{"formula": "NiGaBO4", "sg": "Cmcm", "xc": "r²SCAN+U", "bulk modulus [GPa]": 202}
{"formula": "LaPd₇Bi₂", "sg": "No. 139", "xc": "r2SCAN meta-GGA", "La 5d orbital occupancy per atom": 2.2, "barycentre of the filled part of the La 5d band referenced to the Fermi energy [eV]": -3.19, "La 4f orbital occupancy per atom": 0.3, "barycentre of the filled part of the La 4f band referenced to the Fermi energy [eV]": -2.78, "Pd 4d orbital occupancy per atom": 9.3, "barycentre of the filled part of the Pd 4d band referenced to the Fermi energy [eV]": -2.98}
{"formula": "RbV₃Sb₅", "sg": "No. 191", "xc": "r²SCAN+rVV10", "density of states at the Fermi level with spin-orbit coupling [per eV per atom]": 0.36}
{"formula": "Ta₂Pd₈Al", "sg": "No. 71", "xc": "r2SCAN meta-GGA", "tantalum 5d density of states at the Fermi energy per eV per tantalum atom": 0.67, "palladium 4d density of states at the Fermi energy per eV per palladium atom": 0.16, "aluminum 3p density of states at the Fermi energy per eV per aluminum atom": 0.19}
{"formula": "C₁₃H₁₂Cl₂FeN₃O₃", "sg": "No. 2", "xc": "r²SCAN+rVV10", "E_f [eV per atom]": -0.30}
{"formula": "Ca₆MgZn₅", "sg": "No. 65", "xc": "r2SCAN meta-GGA", "G-modulus [GPa]": 22.1, "E-modulus [GPa]": 54.6, "Poisson ratio (ν)": 0.23, "density [g/cc]": 3.22, "K [GPa]": 34.1, "universal anisotropy": 0.88}
{"formula": "TiMo₂Cr", "sg": "No. 216", "xc": "r2SCAN meta-GGA", "atomic volume [A^3/atom]": 14.9}
{"formula": "MgPtZn₄", "sg": "No. 216", "xc": "r2SCAN meta-GGA", "mean Bader charge on magnesium atoms [e]": 1.64, "mean Bader charge on platinum atoms [e]": -1.41, "mean Bader charge on zinc atoms [e]": -0.06}
{"formula": "BaAg₂Al", "sg": "No. 166", "xc": "r2SCAN meta-GGA", "ε″ (interband, 0.5 eV)": 38, "ε″ (interband, 0.75 eV)": 21, "ε″ (interband, 1 eV)": 17, "ε″ (interband, 1.25 eV)": 15, "ε″ (interband, 1.5 eV)": 15, "ε″ (interband, 2 eV)": 7.1}
{"formula": "V₂CrPt₉", "sg": "No. 123", "xc": "r2SCAN meta-GGA", "bulk modulus [GPa]": 250}
{"formula": "Au₂GaSn₈", "sg": "No. 12", "xc": "r2SCAN meta-GGA", "resistivity–mean free path product along the worst axis [×10⁻¹⁶ Ω m²]": 18.4}
{"formula": "BaScB₁₂", "sg": "No. 225", "xc": "r2SCAN meta-GGA", "volume-normalized absorption cross section of a small nanosphere in water (400–700 nm) [μm²/μm³]": 12, "volume-normalized absorption cross section of a small nanosphere in water (700–1350 nm) [μm²/μm³]": 10}